DFT results

Calculations on Nb on Hf's site next to Sn on Hf's site in monoclinic HfO2 [P21/c] (in its lowest form at each charge) with r2SCAN meta-GGA (remark: the supercell may bias an open shell's anisotropy; not checked against measurements) yield a lowest eigenvalue of the elastic dipole tensor in charge state 0 (positive for lattice expansion) of -2.8 eV, an intermediate eigenvalue of the elastic dipole tensor in charge state 0 (positive for lattice expansion) of -1.8 eV and a largest principal value of the elastic dipole tensor in charge state 0 (positive for lattice expansion) of 1.2 eV.

With r2SCAN meta-GGA, we obtain for C_{i} in rhombohedral AlLaO3 [R-3c] (in the lowest-lying minimum on its diffusion path) (remark: rough, as the host's stress is far from linear; a rival form or path lies close; not checked against measurements) a lowest principal value of the defect elastic dipole, q = -2, Fermi energy at the valence-band maximum (expansion positive) of 15.0 eV, a median eigenvalue of Pij for q = -2 and EF = Ev (positive = lattice expansion) of 23.6 eV and a largest elastic dipole eigenvalue at charge -2, Fermi energy at the valence-band maximum (positive if the lattice expands) of 32.8 eV.

Calculations on Au_{Ga} in zinc-blende GaAs (lowest-energy configuration for each charge state) with HSE06 hybrid DFT (remark: the spin is unsure) yield a lowest eigenvalue of the elastic dipole tensor in charge state 0 (positive for lattice expansion) of -1.0 eV, an intermediate eigenvalue of the elastic dipole tensor in charge state 0 (positive for lattice expansion) of -0.1 eV and a largest principal value of the elastic dipole tensor in charge state 0 (positive for lattice expansion) of 6.4 eV.

Calculations on the V_{Hf}-P_{Si} complex in zircon-type HfSiO4 (lowest-energy configuration for each charge state) with HSE06 hybrid DFT (remark: not checked against measurements) yield a lowest principal value of the defect elastic dipole, q = -1, Fermi energy at the valence-band maximum (expansion positive) of -0.1 eV, a median eigenvalue of Pij for q = -1 and EF = Ev (positive = lattice expansion) of 7.5 eV and a largest elastic dipole eigenvalue at charge -1, Fermi energy at the valence-band maximum (positive if the lattice expands) of 12.9 eV.

With HSE06 hybrid DFT, we obtain for the K_{i}-Mg_{Si} complex in α-quartz SiO2 [P3221] (lowest-energy configuration for each charge state) (remark: depends on the cell's size; not checked against measurements) a lowest principal value of the defect elastic dipole, q = -1, Fermi energy at the valence-band maximum (expansion positive) of 1.7 eV, a median eigenvalue of Pij for q = -1 and EF = Ev (positive = lattice expansion) of 10.1 eV and a largest elastic dipole eigenvalue at charge -1, Fermi energy at the valence-band maximum (positive if the lattice expands) of 20.3 eV.

With DD-r²SCAN, we obtain for the P_{In}-N_{P} complex in cubic InP [F-43m] (lowest-energy configuration for each charge state) a lowest eigenvalue of the elastic dipole tensor in charge state 0 (positive for lattice expansion) of -18.5 eV, an intermediate eigenvalue of the elastic dipole tensor in charge state 0 (positive for lattice expansion) of -18.5 eV and a largest principal value of the elastic dipole tensor in charge state 0 (positive for lattice expansion) of 0.7 eV.

With HSE06 hybrid DFT, we obtain for the Pt_{Si}-N_{Si} complex in c-Si (lowest-energy configuration for each charge state) a lowest principal value of the defect elastic dipole, q = +1, Fermi energy at the valence-band maximum (expansion positive) of -24.8 eV, a median eigenvalue of Pij for q = +1 and EF = Ev (positive = lattice expansion) of -24.8 eV and a largest elastic dipole eigenvalue at charge +1, Fermi energy at the valence-band maximum (positive if the lattice expands) of -2.0 eV.

With HSE06 hybrid DFT, we obtain for the Sc_{Si}-P_{C} complex in 4H-SiC (lowest-energy configuration for each charge state) (remark: not checked against measurements) a lowest eigenvalue of the elastic dipole tensor in charge state 0 (positive for lattice expansion) of 16.4 eV, an intermediate eigenvalue of the elastic dipole tensor in charge state 0 (positive for lattice expansion) of 35.6 eV and a largest principal value of the elastic dipole tensor in charge state 0 (positive for lattice expansion) of 35.6 eV.

With r2SCAN meta-GGA, we obtain for the La_{Zr}-C_{O} complex in monoclinic ZrO2 (lowest-energy configuration for each charge state) (remark: not checked against measurements) a lowest principal value of the defect elastic dipole, q = +3, Fermi energy at the valence-band maximum (expansion positive) of 2.5 eV, a median eigenvalue of Pij for q = +3 and EF = Ev (positive = lattice expansion) of 23.8 eV and a largest elastic dipole eigenvalue at charge +3, Fermi energy at the valence-band maximum (positive if the lattice expands) of 27.0 eV.

Calculations on Pt_{C} in cubic C [Fd-3m] (lowest-energy configuration for each charge state) with r2SCAN meta-GGA (remark: the spin is unsure) yield a lowest eigenvalue of the elastic dipole tensor in charge state 0 (positive for lattice expansion) of 29.4 eV, an intermediate eigenvalue of the elastic dipole tensor in charge state 0 (positive for lattice expansion) of 30.8 eV and a largest principal value of the elastic dipole tensor in charge state 0 (positive for lattice expansion) of 64.0 eV.

With DD-r²SCAN, we obtain for interstitial Ir in α-Al2O3 [R-3c] (in its lowest form at each charge) (remark: not checked against measurements) a lowest principal value of the defect elastic dipole, q = +1, Fermi energy at the valence-band maximum (expansion positive) of 20.5 eV, a median eigenvalue of Pij for q = +1 and EF = Ev (positive = lattice expansion) of 26.9 eV and a largest elastic dipole eigenvalue at charge +1, Fermi energy at the valence-band maximum (positive if the lattice expands) of 53.3 eV.

With r2SCAN meta-GGA, we obtain for C on N's site next to Ga on Al's site in wurtzite AlN [P63mc] (in its lowest form at each charge) (remark: not checked against measurements) a lowest principal value of the defect elastic dipole, q = -1, Fermi energy at the valence-band maximum (expansion positive) of 1.8 eV, a median eigenvalue of Pij for q = -1 and EF = Ev (positive = lattice expansion) of 11.8 eV and a largest elastic dipole eigenvalue at charge -1, Fermi energy at the valence-band maximum (positive if the lattice expands) of 11.8 eV.

Calculations on the Fe_{Ga}-F_{O} complex in monoclinic Ga2O3 (lowest-energy configuration for each charge state) with HSE06 hybrid DFT (remark: the supercell may bias an open shell's anisotropy; not checked against measurements) yield a lowest principal value of the defect elastic dipole, q = +1, Fermi energy at the valence-band maximum (expansion positive) of 2.1 eV, a median eigenvalue of Pij for q = +1 and EF = Ev (positive = lattice expansion) of 4.1 eV and a largest elastic dipole eigenvalue at charge +1, Fermi energy at the valence-band maximum (positive if the lattice expands) of 5.2 eV.

With DD-r²SCAN, we obtain for the H_{i}-Sr_{Hf} complex in ZrHfO4 [Pc] (atomically ordered alloy, global-minimum geometry for each charge state q) (remark: not checked against measurements) a lowest principal value of the defect elastic dipole, q = -3, Fermi energy at the valence-band maximum (expansion positive) of 14.2 eV, a median eigenvalue of Pij for q = -3 and EF = Ev (positive = lattice expansion) of 23.1 eV and a largest elastic dipole eigenvalue at charge -3, Fermi energy at the valence-band maximum (positive if the lattice expands) of 36.8 eV.

With r2SCAN meta-GGA, we obtain for the P_{Si}-Al_{Si} complex in zircon-type ZrSiO4 (lowest-energy configuration for each charge state) (remark: the pair may not be bound; not checked against measurements) a lowest principal value of the defect elastic dipole, q = -2, Fermi energy at the valence-band maximum (expansion positive) of 11.0 eV, a median eigenvalue of Pij for q = -2 and EF = Ev (positive = lattice expansion) of 13.1 eV and a largest elastic dipole eigenvalue at charge -2, Fermi energy at the valence-band maximum (positive if the lattice expands) of 27.8 eV.

Calculations on Cu_{i} in cubic CdTe (in the lowest-lying minimum on its diffusion path) with HSE06 hybrid DFT (remark: a rival form or path lies close; not checked against measurements) yield a lowest principal value of the defect elastic dipole, q = +1, Fermi energy at the valence-band maximum (expansion positive) of 2.8 eV, a median eigenvalue of Pij for q = +1 and EF = Ev (positive = lattice expansion) of 2.8 eV and a largest elastic dipole eigenvalue at charge +1, Fermi energy at the valence-band maximum (positive if the lattice expands) of 4.6 eV.